Compound, Case, Method, Remark, Result
melt-quenched amorphous tantalum barium oxide (Ta0.84Ba0.16O2.26), -, r2SCAN+rVV10, a learned potential made the glass; this method failed its lab check; its conductivities tend to be low, AF thermal conductivity at 100 K 0.320 W/(m·K); AF thermal conductivity at 150 K 0.420 W/(m·K); AF thermal conductivity at 200 K 0.492 W/(m·K); AF thermal conductivity at 250 K 0.544 W/(m·K); AF thermal conductivity at 400 K 0.634 W/(m·K); AF thermal conductivity at 500 K 0.664 W/(m·K)
amorphous Si58Al35Ca7 oxynitride with 14% N, -, r2SCAN with HSE06's shift, a learned potential made the glass, calculated Tauc-plot optical bandgap 6.189 eV; real part of the refractive index at 633 nm 1.607
melt-quenched amorphous HZO (Zr:Hf = 87:13), -, r2SCAN+rVV10, a learned potential made the glass; this method failed its lab check; its conductivities tend to be low, AF thermal conductivity at 100 K 0.499 W/(m·K); AF thermal conductivity at 150 K 0.715 W/(m·K); AF thermal conductivity at 200 K 0.868 W/(m·K); AF thermal conductivity at 250 K 0.975 W/(m·K); AF thermal conductivity at 400 K 1.14 W/(m·K); AF thermal conductivity at 500 K 1.19 W/(m·K)
melt-quenched amorphous Si3N4, "Si_N center, mean over sites", DFT-HSE06, this method failed its lab check in oxides; a learned potential made the glass, (2+/+) thermodynamic transition level above the valence band edge 0.53 eV; (2+/+) thermodynamic transition level below the conduction band edge 3.68 eV; (+/0) thermodynamic transition level above the valence band edge 2.36 eV; (+/0) thermodynamic transition level below the conduction band edge 1.85 eV; (0/-) thermodynamic transition level above the valence band edge 2.06 eV; (0/-) thermodynamic transition level below the conduction band edge 2.15 eV